Within r2SCAN meta-GGA, RbTlCeF6 (No. 102) is found to have an average atomic basin volume of rubidium from Bader analysis of 27.0 Å3, an average atomic basin volume of thallium from Bader analysis of 32.3 Å3, an average atomic basin volume of cerium from Bader analysis of 16.1 Å3 and an average atomic basin volume of fluorine from Bader analysis of 18.8 Å3.

Within r2SCAN+rVV10, C17H13BF2N2O (No. 2) is found to have an average atomic basin volume of carbon from Bader analysis of 10.2 Å3, an average atomic basin volume of hydrogen from Bader analysis of 6.1 Å3, an average atomic basin volume of boron from Bader analysis of 1.1 Å3, an average atomic basin volume of oxygen from Bader analysis of 14.1 Å3, an average atomic basin volume of nitrogen from Bader analysis of 14.0 Å3 and an average atomic basin volume of fluorine from Bader analysis of 15.5 Å3.

Within r2SCAN+U, RbCrMoF6 (No. 15) is found to have an average atomic basin volume of rubidium from Bader analysis of 27.1 Å3, an average atomic basin volume of chromium from Bader analysis of 11.0 Å3, an average atomic basin volume of molybdenum from Bader analysis of 13.3 Å3 and an average atomic basin volume of fluorine from Bader analysis of 16.4 Å3.

Within r2SCAN meta-GGA, RuAsTe (No. 14) is found to have an average atomic basin volume of ruthenium from Bader analysis of 16.8 Å3, an average atomic basin volume of arsenic from Bader analysis of 19.4 Å3 and an average atomic basin volume of tellurium from Bader analysis of 23.6 Å3.

In2PaCl6 (No. 14) was studied in r2SCAN+rVV10, where its average atomic basin volume of indium from Bader analysis equals 30.5 Å3, its average atomic basin volume of protactinium from Bader analysis equals 19.2 Å3 and its average atomic basin volume of chlorine from Bader analysis equals 32.0 Å3.

Within r2SCAN meta-GGA, Mn3Co (No. 71) is found to have an average atomic basin volume of manganese from Bader analysis of 12.6 Å3 and an average atomic basin volume of cobalt from Bader analysis of 14.0 Å3.

Within r2SCAN meta-GGA, Ca2Pd2Cu4P5 (I4/mmm) is found to have an average atomic basin volume of calcium from Bader analysis of 12.6 Å3, an average atomic basin volume of palladium from Bader analysis of 17.0 Å3, an average atomic basin volume of copper from Bader analysis of 12.7 Å3 and an average atomic basin volume of phosphorus from Bader analysis of 18.2 Å3.

VCuZn3 (No. 12) was studied in r2SCAN meta-GGA, where its average atomic basin volume of vanadium from Bader analysis equals 12.0 Å3, its average atomic basin volume of copper from Bader analysis equals 13.7 Å3 and its average atomic basin volume of zinc from Bader analysis equals 13.9 Å3.

Within r2SCAN meta-GGA, Li2EuSiSe4 (No. 121) is found to have an average atomic basin volume of lithium from Bader analysis of 4.0 Å3, an average atomic basin volume of europium from Bader analysis of 21.9 Å3, an average atomic basin volume of silicon from Bader analysis of 7.9 Å3 and an average atomic basin volume of selenium from Bader analysis of 37.1 Å3.

SrAg2In2 (No. 12) was studied in r2SCAN meta-GGA, where its average atomic basin volume of strontium from Bader analysis equals 21.5 Å3, its average atomic basin volume of silver from Bader analysis equals 25.9 Å3 and its average atomic basin volume of indium from Bader analysis equals 28.0 Å3.

Li2CaSiS4 (No. 121) was studied in r2SCAN meta-GGA, where its average atomic basin volume of lithium from Bader analysis equals 3.7 Å3, its average atomic basin volume of calcium from Bader analysis equals 14.4 Å3, its average atomic basin volume of silicon from Bader analysis equals 5.4 Å3 and its average atomic basin volume of sulfur from Bader analysis equals 31.9 Å3.

Y2Au4Ga3Ge (No. 115) was studied in r2SCAN meta-GGA, where its average atomic basin volume of yttrium from Bader analysis equals 16.7 Å3, its average atomic basin volume of gold from Bader analysis equals 24.7 Å3, its average atomic basin volume of gallium from Bader analysis equals 15.4 Å3 and its average atomic basin volume of germanium from Bader analysis equals 18.3 Å3.

Ni4S (No. 114) was studied in r2SCAN meta-GGA, where its average atomic basin volume of nickel from Bader analysis equals 10.6 Å3 and its average atomic basin volume of sulfur from Bader analysis equals 12.1 Å3.

Within r2SCAN meta-GGA, Mg3AgIn2 (No. 123) is found to have an average atomic basin volume of magnesium from Bader analysis of 7.2 Å3, an average atomic basin volume of silver from Bader analysis of 32.4 Å3 and an average atomic basin volume of indium from Bader analysis of 36.4 Å3.

BaMgSiS4 (No. 11) was studied in r2SCAN meta-GGA, where its average atomic basin volume of barium from Bader analysis equals 27.1 Å3, its average atomic basin volume of magnesium from Bader analysis equals 6.4 Å3, its average atomic basin volume of silicon from Bader analysis equals 5.5 Å3 and its average atomic basin volume of sulfur from Bader analysis equals 32.0 Å3.

HoRe2 (P63/mmc) was studied in r2SCAN meta-GGA, where its average atomic basin volume of holmium from Bader analysis equals 14.7 Å3 and its average atomic basin volume of rhenium from Bader analysis equals 20.2 Å3.

C8H2ClIN2S2Se2 (Pc) was studied in r2SCAN+rVV10, where its average atomic basin volume of chlorine from Bader analysis equals 29.1 Å3.

Within r2SCAN meta-GGA, ordered Hf0.5Zr0.5Si (No. 31) is found to have an average atomic basin volume of hafnium from Bader analysis of 14.8 Å3, an average atomic basin volume of zirconium from Bader analysis of 14.8 Å3 and an average atomic basin volume of silicon from Bader analysis of 19.8 Å3.

L10-ordered MnGa was studied in r2SCAN meta-GGA, where its average atomic basin volume of manganese from Bader analysis equals 12.6 Å3 and its average atomic basin volume of gallium from Bader analysis equals 15.6 Å3.

LiBa3NbO6 (R-3c) was studied in r2SCAN meta-GGA, where its average atomic basin volume of lithium from Bader analysis equals 3.8 Å3, its average atomic basin volume of barium from Bader analysis equals 23.7 Å3, its average atomic basin volume of niobium from Bader analysis equals 8.8 Å3 and its average atomic basin volume of oxygen from Bader analysis equals 15.6 Å3.

Within r2SCAN meta-GGA, rippite (KNbSi2O7) is found to have an average atomic basin volume of potassium from Bader analysis of 19.0 Å3, an average atomic basin volume of niobium from Bader analysis of 9.2 Å3, an average atomic basin volume of silicon from Bader analysis of 2.7 Å3 and an average atomic basin volume of oxygen from Bader analysis of 16.9 Å3.

Within r2SCAN meta-GGA, SrPdP (No. 194) is found to have an average atomic basin volume of strontium from Bader analysis of 18.5 Å3, an average atomic basin volume of palladium from Bader analysis of 23.1 Å3 and an average atomic basin volume of phosphorus from Bader analysis of 24.5 Å3.

Within r2SCAN meta-GGA, Mn3Se4 (No. 2) is found to have an average atomic basin volume of manganese from Bader analysis of 11.9 Å3 and an average atomic basin volume of selenium from Bader analysis of 28.2 Å3.

Within r2SCAN meta-GGA, CoPd2Sn4 (No. 166) is found to have an average atomic basin volume of cobalt from Bader analysis of 14.2 Å3, an average atomic basin volume of palladium from Bader analysis of 20.4 Å3 and an average atomic basin volume of tin from Bader analysis of 21.8 Å3.

Within r2SCAN meta-GGA, Mg5Ru (No. 12) is found to have an average atomic basin volume of magnesium from Bader analysis of 10.7 Å3 and an average atomic basin volume of ruthenium from Bader analysis of 61.9 Å3.

Within r2SCAN meta-GGA, Ni8RhSe8 (Fm-3m) is found to have an average atomic basin volume of nickel from Bader analysis of 12.3 Å3, an average atomic basin volume of rhodium from Bader analysis of 16.5 Å3 and an average atomic basin volume of selenium from Bader analysis of 21.8 Å3.

CsAgCoCl4 (No. 11) was studied in r2SCAN+U+rVV10, where its average atomic basin volume of cesium from Bader analysis equals 37.2 Å3, its average atomic basin volume of silver from Bader analysis equals 20.2 Å3, its average atomic basin volume of cobalt from Bader analysis equals 12.1 Å3 and its average atomic basin volume of chlorine from Bader analysis equals 29.9 Å3.

Within r2SCAN meta-GGA, TlZnAsO4 (No. 4) is found to have an average atomic basin volume of thallium from Bader analysis of 30.3 Å3, an average atomic basin volume of zinc from Bader analysis of 10.9 Å3, an average atomic basin volume of arsenic from Bader analysis of 7.8 Å3 and an average atomic basin volume of oxygen from Bader analysis of 15.9 Å3.

Within r2SCAN meta-GGA, CeCuOTe (No. 11) is found to have an average atomic basin volume of cerium from Bader analysis of 19.3 Å3, an average atomic basin volume of copper from Bader analysis of 14.6 Å3, an average atomic basin volume of oxygen from Bader analysis of 13.3 Å3 and an average atomic basin volume of tellurium from Bader analysis of 32.9 Å3.

YCrS3 (No. 62) was studied in r2SCAN meta-GGA, where its average atomic basin volume of yttrium from Bader analysis equals 14.0 Å3, its average atomic basin volume of chromium from Bader analysis equals 9.7 Å3 and its average atomic basin volume of sulfur from Bader analysis equals 23.9 Å3.

CsK2PuBr6 (No. 14) was studied in r2SCAN+U, where its average atomic basin volume of cesium from Bader analysis equals 40.3 Å3, its average atomic basin volume of potassium from Bader analysis equals 23.8 Å3, its average atomic basin volume of plutonium from Bader analysis equals 21.5 Å3 and its average atomic basin volume of bromine from Bader analysis equals 46.4 Å3.

Within r2SCAN+U, RaCuP2O7 (No. 2) is found to have an average atomic basin volume of radium from Bader analysis of 27.2 Å3, an average atomic basin volume of copper from Bader analysis of 10.5 Å3, an average atomic basin volume of phosphorus from Bader analysis of 2.8 Å3 and an average atomic basin volume of oxygen from Bader analysis of 15.1 Å3.